First-principles data

Compound  Symmetry  System  Theory  Remark  Result
Nb₂Cr₃Mo₄  P3̄m1  -  TM  -  density of electronic states g(E) within roughly 0.2 eV on either side of the Fermi level 0.572 states/eV per atom
MnFeNi4Ga2  P4/mmm  +1% uniaxial strain along [001]  AM05  -  spin polarization around the Fermi energy -53.56 %; maximum site-projected spin moment 3.281 μ_B
MnCoZn4  Immm  -  DFT-PBEsol  -  average volume per atom 12.7 Å^3/atom
Cr₈Co  I4/mmm  -2.4% axial strain in the [100] direction  DFT (r2SCAN)  -  density of electronic states g(E) within roughly 0.2 eV on either side of the Fermi level 0.795 states/eV per atom; spin polarization around the Fermi energy 19.14 %; maximum site-projected spin moment 1.699 μ_B
Ta₄AlW₅  P4/mmm  -  hybrid DFT (HSE06)  -  average volume per atom 16.5 Å^3/atom
W2Pd3Pt3  C222  -  DFT (r2SCAN)  -  mass per unit volume 17.57 g/cm³; mean nearest-neighbour distance 2.736 Å; lattice parameter a 5.481 Å; unit-cell parameter b 7.995 Å; length of lattice vector c 5.488 Å; avg. NN distance at the W site (12 neighbors) 2.771 Å
SnMg3O4  R-3m  -  DFT-PBEsol  -  calculated VBM–CBM gap 0.62 eV
Cd₄MnS₄Se  I4̄  ferromagnetic (001) planes stacked antiferromagnetically  N12  -  maximum site-projected spin moment 4.181 μ_B
HfMo₂O₈  P3̄m1  -  rev-vdW-DF2  -  average volume per atom 16.1 Å^3/atom
LaZr₂Ir₂  I4/mmm  -  vdW-DF  -  density of electronic states g(E) within roughly 0.2 eV on either side of the Fermi level 0.760 states/eV per atom
LaV₄Cu₃O₁₂  C2/m  -  DFT (r2SCAN)  -  magnetic moment 0.06 Bohr magnetons per atom
Li₃VS₃Te  R3m  -  DFT-PBEsol  -  formation enthalpy -0.96 eV atom⁻¹
Ta5Sb  Cmmm  -  SevenNet-l3i5 (machine-learned potential)  doubtful: it relaxed to a cell whose proportions differ from the given one's by over 8%  average volume per atom 18.7 Å^3/atom
Mn₆GaGe  P4/mmm  -2% (100) biaxial strain  DFT-PBEsol  -  density of electronic states g(E) within roughly 0.2 eV on either side of the Fermi level 0.933 states/eV per atom; spin polarization around the Fermi energy -11.57 %; maximum site-projected spin moment 2.768 μ_B; strain energy 5.165 meV atom⁻¹; half-trace of the in-plane stress tensor (compression negative) -3.499 GPa
ZrHf₂Al₄  I4/mmm  -  DFT-PBEsol  -  reflectance at 589 nm 48.45 %; n at 589 nm 3.343; k at 589 nm 2.660; n at 193 nm 1.416; k at 193 nm 2.599
ordered Hf₀.₈Ti₀.₂C  R3̄m  in the unit cell of Ta₄TiC₅  r2SCAN+rVV10  -  density of electronic states g(E) within roughly 0.2 eV on either side of the Fermi level 0.128 states/eV per atom